Computed values

Hf3S2SeTe3, neutral Se-on-Te antisite defect (SeTe) in a sheet, calculated in a cell of 36 atoms by TASK → E_vac − E_VBM 5.06 eV
PtLaI (P-3m1), ultrathin sheet, thickness of 2 layers by HSE06+D3 → E_vac − E_VBM 5.34 eV
Be2BaN2 (I4/mcm), (101) slab, film 7.0 angstroms in thickness by r²SCAN+rVV10 → E_vac − E_VBM 3.35 eV
Bi2Zn2Ba (P-3m1), (10-11) slab, film 3.6 angstroms in thickness by r2SCAN → E_vac − E_VBM 4.00 eV
CdBeSSe (P3m1), (11-20) slab, film 17.1 angstroms in thickness by r2SCAN → E_vac − E_VBM 5.30 eV
PtNaCsAs2 (Cmcm), (100) slab, film 6.8 angstroms in thickness by PBEsol → E_vac − E_VBM 1.35 eV
In6P2As3Sb (P2/m), (110) slab, film 3.4 angstroms in thickness by rMS-RPBEl → E_vac − E_VBM 4.45 eV
ordered Ba0.5Sr0.5Se0.5Te0.5 (R3m), (11-20) slab, film 7.0 angstroms in thickness by r2SCAN → E_vac − E_VBM 3.88 eV
SrOsO3 (C2/m), (001) surface, 16.4 Å film by LDA → E_vac − E_VBM 4.03 eV
MnK2I5 (I4mm), (100) slab, film 8.3 angstroms in thickness by r²SCAN+rVV10 → E_vac − E_VBM 6.13 eV
Y2NiF8 (C2/m), (110) surface, 16.5 Å film by HSE06 → E_vac − E_VBM 7.81 eV
Mg3S2Se (Immm), (100) slab, film 5.6 angstroms in thickness by HSE06 → E_vac − E_VBM 5.19 eV